Computed values

Crystal  Space group  Case  Theory  Remark  Work function φ [eV]
Ta2Nb9  C2/m  (001) surface, 12.4 Å film  HSEsol  -  3.9
In₂Se  No. 63  (001) surface, 15.0 Å slab  DFT (LDA)  -  4.5
Mg₄Ca₃  No. 139  (101) surface, 3.7 Å slab  WC  -  2.1
MoTa₃  -  film, in (001) orientation,, around 11 Å thick, {332} surface in the parent cubic setting  DFT (LDA)  -  4.2
GaNbZr  No. 139  (100) surface, 9.6 Å slab  r2SCAN+SOC  -  3.7
Ni₃Rh₂  -  film, in (0001) orientation,, ~10 Å thick ({111} of the parent cubic lattice), outermost Ni replaced by Cu  DFT (PBEsol)  -  5.1
Ba2CaCu2ZnO6  P4/mmm  (101) surface, 7.3 Å film  DFT (r2SCAN)  -  3.8
Bi₃Sr₄Ba₂O₂  No. 139  (100) surface, 7.6 Å slab  WC  -  2.2
Sc2Ni2Si  Immm  (100) surface, 7.8 Å film  SOGGA  -  3.9
B20 CrGe  P213  (001) surface, 4.7 Å film  DFT (PBEsol)  -  4.5
ZnIn5Ga4  C2/m  (100) surface, 8.4 Å film  DFT (PBEsol)  -  4.1
Ti3Ni3GeSi2  P-62m  (10-10) surface, 5.3 Å film  DFT (LDA)  -  3.7
Ni₂Ti₄P₃  No. 38  (010) surface, 16.1 Å slab  hybrid DFT (HSE06)  doubtful: the smearing may have much effect on the result  3.6
PdBaAs  -  film, in (112̄0) orientation,, thickness ~9 Å, Co replacing the outermost Pd atoms  DFT (PBEsol)  -  3.1
AgPdSr₂  No. 123  (110) surface, 7.9 Å slab  HISS  -  2.7
In3Se4  C2/m  (110) surface, 11.4 Å film  DFT (PBEsol)  -  4.6
L12 Rh₃Nb  -  (111) surface, 4.4 Å slab  DFT (LDA)  -  5.2
Zn₂TiMg  No. 225  (110) surface, 6.7 Å slab  HSE12  -  4.4
In₈Au  No. 139  (100) surface, 19.6 Å slab  r2SCAN+SOC  -  3.9
Hf3MoRu2  P4/mmm  (110) surface, 11.4 Å film  optB88-vdW  -  4.7
SnPd₂Hf  -  film, in (110) orientation,, thickness ~9 Å, Zr replacing the outermost Hf atoms  HSEsol  -  4.1
Ga₂Ti₆C  No. 225  (111) surface, 9.4 Å slab  DFT (r2SCAN)  doubtful  4.2
Ti2PBi  P63/mmc  (11-20) surface, 9.1 Å film  DFT (r2SCAN)  -  4.3
RuNb₄  No. 12  (100) surface, 12.9 Å slab  r2SCAN+SOC  -  3.5